formula & symmetry & functional & result & experiment \\
\hline
rhombohedral CaAl$_2$O(BO$_3$)$_2$ & R-3c, no. 167 & DFT-HSE06 & calculated E$_g$^dir 6.59 eV & - \\
triclinic ordered Hf$_{0.75}$Zr$_{0.25}$O$_2$ & P1, no. 1 & DFT-HSE06 & calculated E$_g$^dir 6.09 eV; calculated density 9.35 g/cm3; energy above the convex hull of competing phases 23 meV atom⁻¹ & - \\
triclinic AgTa$_2$F$_{12}$ & P-1, no. 2 & DFT-HSE06 & calculated E$_g$^dir 3.19 eV; calculated SOC-corrected band gap 3.18 eV & - \\
NaCa2Cl5 & Cmcm & DFT-HSE06 & calculated E$_g$^dir 6.60 eV & - \\
Mg4MnTe4Se & Cm & DFT-HSE06 & calculated E$_g$^dir 3.05 eV; calculated density 3.86 g/cm3; energy above the convex hull of competing phases 11 meV atom⁻¹ & - \\
defect chalcopyrite ZnGa$_2$Te$_4$ & I-4, no. 82 & DFT-HSE06 & calculated E$_g$^dir 1.94 eV & band gap = 1.35 eV (defect chalcopyrite, 298 K) \\
HgZn2Se3 & Cc & DFT-HSE06 & calculated E$_g$^dir 1.39 eV; calculated SOC-corrected band gap 1.26 eV & - \\
monoclinic Na$_3$SbO$_4$ & P2/c, no. 13 & DFT-HSE06 & calculated E$_g$^dir 4.15 eV & - \\
orthorhombic Rb$_2$GeTeO$_6$ & Imma, no. 74 & DFT-HSE06 & calculated E$_g$^dir 1.79 eV; calculated SOC-corrected band gap 1.71 eV & - \\
tetragonal Ra$_5$Sb$_2$O$_2$ & P4/mmm, no. 123 & DFT-HSE06 & calculated E$_g$^dir 0.93 eV & - \\
monoclinic SrFeSbO$_5$ & C2/c, no. 15 & r²SCAN+U & calculated E$_g$^dir 2.93 eV & - \\
tetragonal AgIn$_3$P$_2$Se$_2$ & P-4m2, no. 115 & DFT-HSE06 & calculated E$_g$^dir 0.94 eV & - \\
zinc-blende GaN & F-43m & DFT-HSE06 & calculated E$_g$^dir 2.97 eV & band gap = 3.3 eV (cubic) \\
monoclinic ScIrO$_4$ & P2$_1$/c, no. 14 & DFT-HSE06 & calculated E$_g$^dir 1.34 eV & - \\
cubic HfSnF$_6$ & Fm-3m, no. 225 & DFT-HSE06 & calculated E$_g$^dir 5.76 eV & - \\
Cs3NaPb4 & Cmcm & DFT-HSE06 & calculated E$_g$^dir 1.11 eV; calculated SOC-corrected band gap 0.83 eV & - \\
half-Heusler ZrPdGe & - & DFT-HSE06 & calculated E$_g$^dir 1.70 eV; calculated density 7.85 g/cm3; energy above the convex hull of competing phases 120 meV atom⁻¹ & - \\
tetragonal AlZrTaO$_6$ & P4$_2$nm, no. 102 & DFT-HSE06 & calculated E$_g$^dir 4.41 eV & - \\
BaSrSiSe4 & P21/m & DFT-HSE06 & calculated E$_g$^dir 3.08 eV & - \\
cubic CoSbS & P2$_1$3, no. 198 & DFT-HSE06 & calculated E$_g$^dir 1.58 eV; calculated SOC-corrected band gap 1.33 eV & CoSbS (Pbca): band gap = 0.69 eV (thermal gap from high-temperature resistivity, Arrhenius fit of resistivity), band gap = 0.69 eV (undoped, from high-temperature resistivity, Arrhenius fit of resistivity) \\
pyrochlore Mn$_2$Sc$_2$O$_7$ & - & r²SCAN+U & calculated E$_g$^dir 1.99 eV & - \\
monoclinic BiScO$_4$ & P2/c, no. 13 & DFT-HSE06 & calculated E$_g$^dir 2.61 eV & - \\
orthorhombic CsVOF$_3$ & Pbam, no. 55 & DFT-HSE06 & calculated E$_g$^dir 4.34 eV & - \\
cubic NaLi$_2$Sb & Fm-3m, no. 225 & DFT-HSE06 & calculated E$_g$^dir 2.47 eV; calculated SOC-corrected band gap 1.02 eV & - \\